Calculated properties

- O on N's site in a stack of orthorhombic Hf0.5Zr0.5O2 between TiN(111) electrodes with 5.6 more O per nm², 3.5 Å inside the electrode from interface 1, at a site bonded to 6 Ti, 6.3×10¹³ per cm²: PBEsol (remark: one site in one model; not checked against measurements) E^f at EF of the metal electrode, vs. O2 and N2 molecules -1.78 eV
- Al on Zr's site in a stack of monoclinic ZrO2(010) between TiN(001) electrodes with 5.5 more O per nm², within the monoclinic ZrO2 layer, d = 8.4 Å from the electrode's outermost plane, interface 1, 7 O neighbours, 9.2×10¹³ cm^-2: HSE06 (remark: one site in one model; a hybrid's energy for a metal is a doubtful reference; not checked against measurements) E^f with the electron chemical potential at the electrode Fermi level, referred to elemental fcc Al and hcp Zr 2.87 eV
- an O vacancy in a stack of monoclinic HfO2(001) between TaC(001) electrodes, 4.6 Å from the electrode's outer plane at interface 1, in the monoclinic HfO2, at a site bonded to 3 Hf, 7.5×10¹³ per cm²: HSE06 (remark: one site in one model; not checked against measurements) defect formation energy, EF set by the metal electrode, μ from the total energy of the O2 molecule 6.40 eV, scavenging energy for moving this site's O to an interstitial site inside the electrode (negative = favourable) 7.88 eV, ΔE_scav for O from this site into a C vacancy already present in the electrode (< 0 favourable) 4.11 eV, energy change on moving this site's O atom to the closer interface (negative if energetically favorable) 2.78 eV
- O_N substitution in the TaN(001)/amorphous HfO2/TaN(001) sandwich containing 4.8 extra O per nm², 0.9 Å from the outermost atomic plane of the electrode at interface 1, coordinated by 1 Hf and 5 Ta, 8.0×10¹³ cm⁻²: r2SCAN (remark: one site in one model; not checked against measurements) E^f at EF of the metal electrode, vs. O2 and N2 molecules -1.61 eV
- H in place of O in the a-SiO2 stack between Ru(0001) electrodes, with an added 1.1 O/nm², site in the amorphous SiO2 film with 2 Si bonds, 10.3 Å from the electrode's outermost plane at interface 1, 10.5×10¹³ cm⁻²: LAK (remark: one site in one model; a lone defect's would differ; not checked against measurements) E^f at EF of the metal electrode, vs. H2 and O2 molecules 6.11 eV
- C on O's site in a stack of monoclinic HfO2(010) between Pt(111) electrodes, 1.3 Å from the electrode's outer plane at interface 1, at a site bonded to 2 Hf + 1 Pt, 9.4×10¹³ per cm²: PBEsol (remark: one site in one model; the defect moves or rebonds away from this site; not checked against measurements) energy to form the defect with electrons exchanged at the electrode Fermi level and atoms with graphite and free O2 molecules 3.28 eV
- interstitial F in the stack Mo(110)/amorphous SiO2/Mo(110), with 1.8 additional O/nm², 1.7 Å from the outermost atomic plane of the electrode at interface 1, 8.9×10¹³ cm⁻²: HSE06 (remark: one site in one model; includes a wider rearrangement of the stack; not checked against measurements) defect formation energy, EF set by the metal electrode, μ from the total energy of the F2 molecule -4.16 eV
- O vacancy in a stack of amorphous HfO2 and amorphous SiO2 between TiN(001) electrodes with 1.7 more O per nm², 6.5 Å from the electrode's outer plane at interface 1 (with the amorphous HfO2), in the amorphous HfO2, at a site bonded to 3 Hf, 8.6×10¹³ per cm²: HSE06 (remark: one site in one model; not checked against measurements) defect formation energy, EF set by the metal electrode, μ from the total energy of the O2 molecule 6.65 eV, scavenging energy for moving this site's O to an interstitial site inside the electrode (negative = favourable) 8.29 eV, ΔE_scav for O from this site into a N vacancy already present in the electrode (< 0 favourable) 2.67 eV, energy change on moving this site's O atom to the closer interface (negative if energetically favorable) 2.15 eV
- C interstitial in a metal–insulator–metal stack of amorphous HfO2 with Ru(0001) electrodes, 1.0 Å from the outermost atomic plane of the electrode at interface 1, 10.5×10¹³ cm⁻²: LAK (remark: one site in one model; not checked against measurements) formation energy at the electrode's Fermi level (against graphite) 0.45 eV
- O-vacancy defect in a sandwich of Pt(111), amorphous SiO2 and Pt(111), 1.5 Å from the outermost atomic plane of the electrode at interface 1, coordinated by 2 Pt and 1 Si, 9.9×10¹³ cm⁻²: HSE06 (remark: one site in one model; includes a wider rearrangement of the stack; run without spin; not checked against measurements) defect formation energy, EF set by the metal electrode, μ from the total energy of the O2 molecule 1.59 eV, scavenging energy for moving this site's O to an interstitial site inside the electrode (negative = favourable) 2.27 eV, energy change on moving this site's O atom to the closer interface (negative if energetically favorable) 0.18 eV
- O-vacancy defect in a sandwich of Ru(0001), amorphous Al2O3 and Ru(0001), 2.2 Å from the outermost atomic plane of the electrode at interface 2, coordinated by 2 Al and 1 Ru, 10.5×10¹³ cm⁻²: r2SCAN (remark: one site in one model; not checked against measurements) defect formation energy, EF set by the metal electrode, μ from the total energy of the O2 molecule 4.21 eV, scavenging energy for moving this site's O to an interstitial site inside the electrode (negative = favourable) 5.14 eV, energy change on moving this site's O atom to the closer interface (negative if energetically favorable) 1.05 eV
- interstitial O in a stack of orthorhombic Hf0.5Zr0.5O2 between W(001) electrodes with 6.0 more O per nm², at interface 2, within the outer electrode plane, coverage 7.5×10¹³ cm⁻²: LAK (remark: one site in one model; includes a wider rearrangement of the stack; not checked against measurements) defect formation energy, EF set by the metal electrode, μ from the total energy of the O2 molecule -2.90 eV
- H on the O site of an amorphous Al2O3 film stacked between Mo(110) electrodes, site in the amorphous Al2O3 film with 3 Al bonds, 8.8 Å from the electrode's outermost plane at interface 1, 8.9×10¹³ cm⁻²: LAK (remark: one site in one model; the defect moves or rebonds away from this site; includes a wider rearrangement of the stack; a lone defect's would differ; not checked against measurements) E^f at EF of the metal electrode, vs. H2 and O2 molecules 4.32 eV
- an O vacancy in a stack of amorphous Al2O3 between TiN(001) electrodes, 7.1 Å from the electrode's outer plane at interface 1, in the amorphous Al2O3, at a site bonded to 3 Al, 8.6×10¹³ per cm²: LAK (remark: one site in one model; includes a wider rearrangement of the stack; not checked against measurements) defect formation energy, EF set by the metal electrode, μ from the total energy of the O2 molecule 5.31 eV, scavenging reaction energy, this site's O to an inner N site of the electrode with the N pushed interface-ward or into the interface, negative if favorable 5.88 eV, ΔE_scav for O from this site into a N vacancy already present in the electrode (< 0 favourable) 0.82 eV, energy change on moving this site's O atom to the closer interface (negative if energetically favorable) 0.15 eV
- O vacancy in monoclinic HfO2(010) stack with TiN(001) electrodes and 3.7 extra O per nm², within the monoclinic HfO2 layer, d = 9.2 Å from the electrode's outermost plane, interface 2, 3 Hf neighbours, 9.4×10¹³ cm^-2: r2SCAN (remark: one site in one model; includes a wider rearrangement of the stack; a lone defect's would differ; not checked against measurements) defect formation energy, EF set by the metal electrode, μ from the total energy of the O2 molecule 6.11 eV, scavenging reaction energy, this site's O to an inner N site of the electrode with the N pushed interface-ward or into the interface, negative if favorable 7.03 eV, ΔE_scav for O from this site into a N vacancy already present in the electrode (< 0 favourable) 1.76 eV, energy change on moving this site's O atom to the closer interface (negative if energetically favorable) 3.75 eV
- substitutional La at the Al site in an amorphous Al2O3 stack between TaN(001) electrodes with 4.8 extra O/nm², site in the amorphous Al2O3 film with 4 O bonds, 8.6 Å from the electrode's outermost plane at interface 2, 8.0×10¹³ cm⁻²: r2SCAN (remark: one site in one model; the defect moves or rebonds away from this site; includes a wider rearrangement of the stack; not checked against measurements) formation energy at the electrode's Fermi level (against double hcp La and fcc Al) 0.71 eV
- an N vacancy in a stack of amorphous SiO2 between TiN(001) electrodes with 1.7 more O per nm², 4.2 Å inside the electrode from interface 1, at a site bonded to 6 Ti, 8.6×10¹³ per cm²: LAK (remark: one site in one model; not checked against measurements) defect formation energy, EF set by the metal electrode, μ from the total energy of the N2 molecule 2.97 eV
- interstitial O in a stack of monoclinic HfO2(010) between Mo(110) electrodes with 5.6 more O per nm², in the electrode, 3.3 Å from interface 1, 9.4×10¹³ cm⁻²: LAK (remark: one site in one model; not checked against measurements) defect formation energy, EF set by the metal electrode, μ from the total energy of the O2 molecule -0.66 eV
- C_O substitution in the Ti3AlC(001)/amorphous HfO2/Ti3AlC(001) sandwich, at interface 1, in the electrode monolayer next to the oxide, with 1 Al–defect and 2 Hf–defect bonds, 7.2×10¹³ cm⁻²: LAK (remark: one site in one model; the defect moves or rebonds away from this site; includes a wider rearrangement of the stack; far spins add noise; not checked against measurements) energy to form the defect with electrons exchanged at the electrode Fermi level and atoms with graphite and free O2 molecules 5.02 eV
- H-for-O substitution in a monoclinic HfO2(010) stack with W(110) electrodes on both sides, 1.5 Å from the outermost atomic plane of the electrode at interface 1, coordinated by 1 Hf and 2 W, 9.4×10¹³ cm⁻²: r2SCAN (remark: one site in one model; includes another atom's leaving its site; not checked against measurements) E^f at EF of the metal electrode, vs. H2 and O2 molecules 3.74 eV
- an O vacancy in a stack of amorphous Al2O3 between W(110) electrodes, 7.2 Å from the electrode's outer plane at interface 1, in the amorphous Al2O3, at a site bonded to 3 Al, 8.8×10¹³ per cm²: LAK (remark: one site in one model; not checked against measurements) defect formation energy, EF set by the metal electrode, μ from the total energy of the O2 molecule 6.76 eV, scavenging energy for moving this site's O to an interstitial site inside the electrode (negative = favourable) 7.50 eV
- H on O's site in a stack of amorphous SiO2 between TaN(001) electrodes with 4.0 more O per nm², 2.6 Å from the electrode's outer plane at interface 1, at a site bonded to 1 Si + 1 Ta, 8.0×10¹³ per cm²: r2SCAN (remark: one site in one model; not checked against measurements) E^f at EF of the metal electrode, vs. H2 and O2 molecules 4.84 eV
- O_i in the W(110)/a-SiO2/W(110) stack with 1.8 excess O per nm², 1.2 Å from the outermost atomic plane of the electrode at interface 1, 8.8×10¹³ cm⁻²: PBEsol (remark: one site in one model; not checked against measurements) defect formation energy, EF set by the metal electrode, μ from the total energy of the O2 molecule -4.22 eV
- an O vacancy in a stack of amorphous ZrO2 between Pt(111) electrodes, 3.9 Å from the electrode's outer plane at interface 1, in the amorphous ZrO2, at a site bonded to 3 Zr, 9.9×10¹³ per cm²: r2SCAN (remark: one site in one model; includes another atom's leaving its site; includes a wider rearrangement of the stack; not checked against measurements) defect formation energy, EF set by the metal electrode, μ from the total energy of the O2 molecule 2.31 eV, scavenging energy for moving this site's O to an interstitial site inside the electrode (negative = favourable) 3.21 eV, energy change on moving this site's O atom to the closer interface (negative if energetically favorable) 0.79 eV